Computed values

glassy InGaZnO<sub>4</sub>, O atom (bonded to 1 In, 1 Ga and 1 Zn; 3.01 Å from the defect) at an O vacancy (charge 0; the missing O was bonded to 3 In and 1 Ga; nearest metals Ga at 1.4 Å, In at 1.9 Å, In at 2.2 Å, In at 2.6 Å and Ga at 3.4 Å) by r²SCAN (remark: not checked against measurements; a learned potential made the glass; with the core hole its sign may differ) => initial-state oxygen 1s core-electron binding energy minus its mean value in the film without defects -0.20 eV, O 1s binding energy shift without final-state effects, relative to the same atom in the absence of the defect 0.13 eV